DFT results

formula, space group, theory, result
ordered Hf₀.₅Ti₁.₅Pd, P4mm, SevenNet-l3i5 (machine-learned potential), C44 40.68 GPa; polycrystalline Poisson's ratio ν (Hill average) 0.399; vL (polycrystal) 4.613 km s⁻¹; isotropic aggregate VS 1.894 km s⁻¹; elastic Debye temperature θD 248.2 K
Mo₂Ta₃, I4/mmm, PET-MAD-S 1.6 (machine-learned potential), C44 72.59 GPa; polycrystalline Poisson's ratio ν (Hill average) 0.304; vL (polycrystal) 4.436 km s⁻¹; isotropic aggregate VS 2.355 km s⁻¹; elastic Debye temperature θD 304.2 K
AlZnCuPd, F-43m, DFT (PBEsol), C44 88.25 GPa; polycrystalline Poisson's ratio ν (Hill average) 0.385
CrTaC2, P4/mmm, MACE-MPA-0 (machine-learned potential), C44 127.5 GPa; polycrystalline Poisson's ratio ν (Hill average) 0.277; vL (polycrystal) 6.805 km s⁻¹; isotropic aggregate VS 3.783 km s⁻¹; elastic Debye temperature θD 582.0 K
Ga₂In₃P₂Sb₃, R3m, PET-OMAD-S+D3(BJ) (machine-learned potential), C44 19.84 GPa; polycrystalline Poisson's ratio ν (Hill average) 0.326; empirically predicted hardness HV 3.304 GPa; vL (polycrystal) 3.918 km s⁻¹; isotropic aggregate VS 1.992 km s⁻¹; elastic Debye temperature θD 220.4 K
delafossite InCuO₂, -, r2SCAN meta-GGA, C44 18.90 GPa; polycrystalline Poisson's ratio ν (Hill average) 0.371; vL (polycrystal) 5.503 km s⁻¹; isotropic aggregate VS 2.492 km s⁻¹; elastic Debye temperature θD 349.9 K
Au₇Cu₂, P-31m, PET-OMAD-S (machine-learned potential), C44 25.62 GPa; ω_max(Γ) of the simulation cell 171.9 cm^-1; polycrystalline Poisson's ratio ν (Hill average) 0.430; vL (polycrystal) 3.301 km s⁻¹; isotropic aggregate VS 1.156 km s⁻¹; elastic Debye temperature θD 155.6 K
GaAg₃Au₃, P6₃/m, PET-OMat-S (machine-learned potential), C44 14.49 GPa; polycrystalline Poisson's ratio ν (Hill average) 0.423; vL (polycrystal) 3.045 km s⁻¹; isotropic aggregate VS 1.115 km s⁻¹; elastic Debye temperature θD 144.6 K
Sc2InN3, I4/mmm, HSE06 hybrid DFT, C44 157.8 GPa; polycrystalline Poisson's ratio ν (Hill average) 0.223; vL (polycrystal) 8.234 km s⁻¹; isotropic aggregate VS 4.915 km s⁻¹; elastic Debye temperature θD 712.8 K
Sc₂Y₂CSb₂, I4/mmm, PET-MAD-S 1.6 (machine-learned potential), C44 24.81 GPa; polycrystalline Poisson's ratio ν (Hill average) 0.256; vL (polycrystal) 4.849 km s⁻¹; isotropic aggregate VS 2.776 km s⁻¹; elastic Debye temperature θD 324.9 K
La2PtAs2, P63/mmc, PET-OMat-S (machine-learned potential), C44 39.62 GPa; polycrystalline Poisson's ratio ν (Hill average) 0.305; vL (polycrystal) 4.064 km s⁻¹; isotropic aggregate VS 2.151 km s⁻¹; elastic Debye temperature θD 243.1 K
Sn₂Al₃RuY₃, P-62m, PET-MAD-S 1.6 (machine-learned potential), C44 72.68 GPa; polycrystalline Poisson's ratio ν (Hill average) 0.218; vL (polycrystal) 5.040 km s⁻¹; isotropic aggregate VS 3.025 km s⁻¹; elastic Debye temperature θD 355.6 K